compound	system	method	remark	result
organosilicate glass (SiCOH) with CH2 as a quarter of its bridges (modelled as Si32C16O48H32)	reaction Si-C + H2S → Si-SH + H-C of one molecule with one Si-C bond, at one 1.9 Å bond picked for a low product, with the attacked Si bonded to 1 O and 3 C, and the leaving C to 2 H and 2 Si at angles of 108°, 109° and 117° to the bond	PBE0-D3(BJ) on r²SCAN+rVV10 geometries	the glass is a bond-switching model	calculated E_LUMO − E_HOMO at Γ for the starting cell without the molecule 7.13 eV; calculated Γ–Γ gap of the periodic cell at the reactant-complex geometry 6.33 eV; calculated HOMO–LUMO gap of the transition-state cell at Γ 5.82 eV; calculated product-state energy gap of the cell at the Gamma point 6.43 eV
the reaction Al(CH3)2ClF* → Al(CH3)ClF* + CH3* on Al/Ru-terminated RuAl(110)	-	r²SCAN+rVV10//rev-vdW-DF2	the same calculation in rev-vdW-DF2 missed its lab check; an adsorbate has partly split; the barrier may be too low, as DFT didn't follow the whole path; the slab's lower magnetic state isn't used	reaction barrier measured from the adsorbed reactant 0.23 eV
amorphous Ga-Zn-O with Ga:Zn = 5:1	O atom (bonded to 3 Ga; 3.27 Å from the defect) at interstitial H (charge +1; as a hydroxyl; nearest metals Ga at 2.3 Å, Zn at 2.3 Å, Ga at 2.6 Å, Ga at 2.7 Å and Ga at 2.8 Å)	DFT (r2SCAN)	such values missed their lab check; a learned potential made the glass; includes a lasting rearrangement of the glass	C_Q (e²qQ/h) of ¹⁷O 4.26 MHz; asymmetry parameter of the nuclear quadrupole interaction 0.39
aqueous In–O bond breaking by the HF2⁻ ion in a silicate of indium modeled as the cluster [In(OH)3-OSi(OH)3]⁻	pathway with the entering group first bound to the metal, at 1 M etchant with 3 more explicit waters	ωB97M-V/SMD//B3LYP-D4	this method missed its lab check; continuum solvation is poor at so high a charge; includes the metal's uptake of water; the metal may hold too few waters; forms with a further bridge, which can be much lower, were left out	G_rel of the reactant complex (RC) at 25 °C, with the infinitely separated reactants set to zero -18.1 kJ mol⁻¹; free energy of the In–F bond-forming transition state TS1 relative to the isolated reactants at 25 °C 1.6 kJ mol⁻¹; Gibbs free energy of the first intermediate (bond intact, new non-water ligand on the metal) relative to the separated reactants at 25 °C -23.7 kJ mol⁻¹; ΔG of TS3 vs. separated reactants (In-O bond breaking, 2 H transfers, 25 °C) -3.9 kJ mol⁻¹